First-principles data

## Cs2KZrF6 (R-3)
r2SCAN results
minimum zirconium–fluorine bond distance d_min: 2.12 Å
minimum potassium–fluorine bond distance d_min: 2.59 Å
minimum cesium–fluorine bond distance d_min: 3.13 Å

## TaNi6Cu (#187)
r2SCAN results
principal component of the electric field gradient at the tantalum site: -2.92 ×10²¹ V/m²
tantalum electric field gradient (EFG) asymmetry parameter: 0.00
absolute value of the nuclear quadrupole coupling constant of tantalum: 224 MHz
highest nuclear quadrupole resonance frequency of tantalum: 48.0 MHz
principal component of the electric field gradient at the copper site: 1.14 ×10²¹ V/m²
copper electric field gradient (EFG) asymmetry parameter: 0.00

## TlNpI6 (#12)
r2SCAN+rVV10 results
cell volume per atom: 44.5 Å³/atom

## TlMgPuCl6 (#163)
r2SCAN+U results
computed lowest direct bandgap: 2.00 eV
computed band gap in the presence of spin-orbit coupling: 1.86 eV

## NiInCr4Se8 (F-43m)
r2SCAN shifted to the HSE06 gap results
long-wavelength limit of the optical refractive index n∞: 3.41
optical permittivity ε_opt: 11.6
refractive index at a wavelength of 589 nm: 3.25
direct-transition absorption onset at α = 1 × 10⁴ cm⁻¹: 1.04 eV
computed energy difference ΔE (absorption onset minus band gap): 0.02 eV
direct-transition absorption onset at α = 10 × 10⁴ cm⁻¹: 1.38 eV

## Na3MgIn3I8 (#166)
r2SCAN+rVV10 results
cell volume per atom: 38.3 Å³/atom

## NaAc2WO6 (#148)
r2SCAN+U results
unsigned on-site spin magnetic moment (W, w/ SOC): 0.41 Bohr magnetons
net spin magnetisation including spin-orbit coupling: 0.95 μB per formula unit

## Mg4Pt2AlGe (#187)
r2SCAN results
computed VBM–CBM gap: 0.00 eV

## SrFe2C2 (#139)
r2SCAN results
ε′(633 nm): 0.47
Im(ε) at 633 nm: 14

## RbHgRu2O8 (C2/m)
r2SCAN results
electron band mass: 5.60 m_0

## Pu2Os3Si (#166)
r2SCAN results
saturation magnetic polarisation Js: 0.89 T
spin polarization at the Fermi level: 60 %

## tantalum disulphide (#12)
r2SCAN+rVV10 results
mean Bader effective charge QB of Ta: 1.95 e
mean Bader effective charge QB of S: -0.98 e

## YGa2Ge2 (P-3m1)
r2SCAN results
optical absorption per unit volume of a small spherical particle in water between 400 and 700 nm: 12 μm²/μm³
optical absorption per unit volume of a small spherical particle in water between 700 and 1350 nm: 4.7 μm²/μm³

## Pr2Te4O11 (#15)
r2SCAN results
minimum tellurium–oxygen bond distance d_min: 1.84 Å
minimum praseodymium–oxygen bond distance d_min: 2.40 Å

## Ba2MnNbO6 (C2/c)
r2SCAN+U results
minimum niobium–oxygen bond distance d_min: 1.91 Å
minimum manganese–oxygen bond distance d_min: 1.97 Å
minimum barium–oxygen bond distance d_min: 2.77 Å

## V8Mn2Fe (#12)
r2SCAN results
vanadium 3d occupation number per atom: 4.0
mean energy of the filled vanadium 3d states measured from the Fermi level: -1.73 eV
manganese 3d occupation number per atom: 5.9
mean energy of the filled manganese 3d states measured from the Fermi level: -2.02 eV
iron 3d occupation number per atom: 6.8
mean energy of the filled iron 3d states measured from the Fermi level: -2.41 eV